Calculated properties

Crystal & Space group & Case & Method & Remark & Result \\
\hline
ScCa$_2$TaO$_6$ & No. 123 & - & MACE-MPA-0 (machine-learned potential) & - & enthalpy of formation -3.20 eV per atom \\
Bi$_2$WO$_6$ & No. 41 & (001) biaxial strain, ε = -3% & HSE06 & doubtful & reciprocal of the direction-averaged inverse hole effective mass 3.463 m₀ \\
Mn$_2$Ta$_2$CSi$_2$ & No. 139 & - & PBEsol & - & aggregate shear-wave velocity V$_S$ 3.444 km/s; Debye temperature from elastic wave velocities 492.4 K \\
Ge2CdBr6 & P-31m & - & LDA & - & mean atomic volume 26.3 Å³/atom \\
Sc$_2$Hf$_3$N$_4$ & No. 164 & - & PET-OMat-S (machine-learned potential) & - & softest optical mode frequency at q = 0 (negative if unstable) 68.03 cm⁻¹ \\
Sr$_3$Sb$_2$O$_8$ & No. 166 & (0001) biaxial strain, ε = +2% & r²SCAN & - & mean atomic volume 16.3 Å³/atom \\
TaPt4S7Se3 & P3m1 & +2.25% shear strain between [1-100] and [0001] & LDA & - & DOS near E$_F$ (about ±0.4 eV) 0.220 states/eV per atom \\
TaMo2W3Al2 & C2 & -1.5% biaxial strain in the (001) plane & r²SCAN & - & maximum distance from Mo to its first-shell neighbors 3.079 Å; out-of-plane strain ε$_⊥$ for the (001) orientation 0.856 % \\
TiPdGe & No. 62 & (100) biaxial strain, ε = -1.5% & LDA & - & DOS near E$_F$ (about ±0.4 eV) 0.421 states/eV per atom; energy difference ΔE with respect to the unstrained lattice 6.639 meV per atom; half-trace of the in-plane stress tensor (compression negative) -4.801 GPa \\
Li$_2$HAsS$_4$ & No. 1 & keeping the Li$_2$HPS$_4$ lattice & GAM & - & calculated minimum direct band gap 2.300 eV \\
Y2Sb & P4/nmm & - & PET-MAD-S 1.6 (machine-learned potential) & - & single-crystal elastic constant C44 28.56 GPa; Poisson's ratio ν$_H$ in the Hill approximation 0.256; polycrystalline longitudinal sound velocity 4.252 km/s; aggregate shear-wave velocity V$_S$ 2.436 km/s; Debye temperature from elastic wave velocities 263.7 K \\
Na$_2$BaNb$_2$O$_7$ & No. 139 & - & r²SCAN & - & calculated minimum direct band gap 2.443 eV \\